First-principles data

r²SCAN+rVV10 run on O3≡Ge• dangling bond near the GeO2/Ge(001) interface, 3.7 Å into the amorphous GeO2 from interface 2, total charge 0, reaction: Ge-Cl + H2O → Ge-OH + HCl (remark: one path at one site in one model; an end point may not be fully relaxed; not checked against measurements) finished: IS energy vs. isolated neutral passivated site + H2O(g) = -0.30 eV, relative energy of the transition structure (zero: neutral passivated defect alone + gaseous H2O) = 0.35 eV, final-state energy relative to the isolated neutral passivated site and gas-phase H2O = -0.55 eV
hybrid DFT (HSE06) run on a Si dangling bond (backed by two Si and one O) near the interface of HfO2 on Si(001), 0.4 Å into the Si from interface 1, the upper (001) face of Si against HfO2, total charge 0, reaction: Si-H + H2O → Si-OH + H2 (remark: one path at one site in one model; the reactants have a lower arrangement; the start differs between HSE06 and r2SCAN; not checked against measurements) finished: IS energy vs. isolated neutral passivated site + H2O(g) = 0.02 eV
DFT (r2SCAN) run on SiO2 on biaxially strained Si0.5Ge0.5(001) (in-plane lattice constant of Si), Si dangling bond (backed by two Si and one Ge, a centre of the Pb family) near the interface, 0.9 Å into the Si0.5Ge0.5 from interface 1, total charge 0, reaction: Si-Cl + H2O → Si-OH + HCl (remark: one path at one site in one model; not checked against measurements) finished: IS energy vs. isolated neutral passivated site + H2O(g) = 0.08 eV, relative energy of the transition structure (zero: neutral passivated defect alone + gaseous H2O) = 0.75 eV, final-state energy relative to the isolated neutral passivated site and gas-phase H2O = 0.54 eV
RPBE run on Si(001)/SiO2 interface, model 3, Si dangling bond (backed by three Si, a centre of the Pb family) near the interface, 0.9 Å into the Si from interface 1, total charge 0, reaction: Si-H + H2O → Si-OH + H2 (remark: one path at one site in one model; the reactants have a lower arrangement; not checked against measurements) finished: IS energy vs. isolated neutral passivated site + H2O(g) = 0.74 eV
DFT (r2SCAN) run on Ga dangling bond (back-bonds to two As and one O) near Al2O3 on In0.5Ga0.5As(001) with a cation-terminated surface, 0.5 Å into the In0.5Ga0.5As from interface 2, the lower cation-terminated (001) face of In0.5Ga0.5As against Al2O3, total charge 0, reaction: Ga-F + H2O → Ga-OH + HF (remark: one path at one site in one model; an end point may not be fully relaxed; the path dips below its start; not checked against measurements) finished: IS energy vs. isolated neutral passivated site + H2O(g) = 0.15 eV